Calculated properties

Formula & Symmetry & Case & Theory & Result \\
\hline
Cd$_{2}$HfO$_{4}$ (cadmium hafnium oxide) & No. 12 & biaxially strained by +2.25% in the (001) plane, cell otherwise fixed & DFT-LDA & E(ε) − E(0) 8.997 meV atom⁻¹; average in-plane normal stress (+ tensile, − compressive) 5.037 GPa \\
RbHS & No. 63 & +1% biaxial strain parallel to (001) & r2SCAN+D3(BJ) & E(ε) − E(0) 0.361 meV atom⁻¹; average in-plane normal stress (+ tensile, − compressive) 0.226 GPa \\
Cd$_{5}$STe$_{4}$ & No. 82 & +3.38% shear deformation between [001] and [110] & Stillinger-Weber (force field) & E(ε) − E(0) 3.022 meV atom⁻¹; shear stress 0.893 GPa \\
LiLuNiSn & F-43m & -2% biaxial strain in the (001) plane & OFR2 & E(ε) − E(0) 8.337 meV atom⁻¹; average in-plane normal stress (+ tensile, − compressive) -4.066 GPa \\